DFT results

## cubic ordered Mg0.25Hg0.75Se (P-43m), Li incorporated on the Mg sublattice (Li_Mg)
HSE06 results
transition level above valence band (+1/-1): 0.24 eV
transition level below conduction band (+1/-1): 0.53 eV

## Ba7SrTi8O24 (I4mm), (100) surface, ending in Ti8O16 over Ba7SrO8, from the bulk band edges
HSE06 results
ionization potential: 7.32 eV

## tetragonal PdBaTe (I41md), F incorporated on the Te sublattice (F_Te)
r²SCAN+rVV10 with HSE06 band edges results
unpaired electrons (charge +1): 0.00
unpaired electrons (charge 0): 1

## cotunnite-type calcium dihydride (Pnma), Na incorporated on the Ca sublattice (Na_Ca)
DD-RSH-CAM results
transition level above valence band (+1/-1): 1.98 eV
transition level below conduction band (+1/-1): 3.05 eV

## InTaF6 (Fm-3m), (110) surface, ending in 2 F over InTaF2
r2SCAN results
filled surface states above valence top: 0.50 eV
tensile surface stress averaged over directions: 0.3 N/m

## (101)-oriented tetragonal ordered AgGa0.5Al0.5Se2 surface (I-4), outermost layer Ag, subsurface Se, Ag, Se and Ga, from the bulk band edges
HSE06 results
ionization potential: 5.91 eV

## B0.967In0.033P (P63mc), disordered solid solution
HSE06 results
calculated band gap with spin-orbit coupling: 1.71 eV
least direct gap at the points calculated: 4.20 eV
calculated gap bowing: 1.28 eV

## α-aluminum(III) oxide (R-3c), Sn incorporated on the Al sublattice (Sn_Al)
r²SCAN with HSE06 band edges results
remark: further charges may be stable
emission width at 300 K (hole capture at charge -1): 0.81 eV

## trigonal CaAs2O6 (P-31m), vanadium incorporated on the Ca sublattice
r²SCAN with HSE06 band edges results
remark: further charges may be stable
emission width at 300 K (hole capture at charge 0): 0.61 eV

## GaAs (gallium monoarsenide), Mg-Mg pair (Mg_Ga–Mg_Ga)
HSE06 results
remark: shallow levels aren't counted
only stable charge: -2 e

## 1T-ZrS2 (P-3m1), P on S's site
HSE06 results
transition level above valence band (+3/-1): 0.85 eV
transition level below conduction band (+3/-1): 0.86 eV

## orthorhombic dibarium silicate, Ni incorporated on the Si sublattice (Ni_Si)
r²SCAN with HSE06 band edges results
unpaired electrons (charge +2): 0.00
unpaired electrons (charge -1): 3
unpaired electrons (charge -2): 2
unpaired electrons (charge -3): 1
unpaired electrons (charge -4): 0.00

## (10-2)-oriented monoclinic Ta3InO9 surface (P21/m), outermost layer 2 O, subsurface 2 O and O
r2SCAN results
outer atoms move out from slab middle (O): -0.09 Å

## Zn2GeSiN4 (P21), P on Si's site
r²SCAN with HSE06 band edges results
transition level above valence band (+1/0): 4.12 eV
transition level below conduction band (+1/0): 0.04 eV

## Ba2CaWO6 (I4/m), (001) surface, ending in O over 2 Ba, from the bulk band edges
r2SCAN results
electron affinity: 1.26 eV

## tetragonal Al4Ti2Y (I4/mmm)
r2SCAN results
volume: 18.4 Å³/atom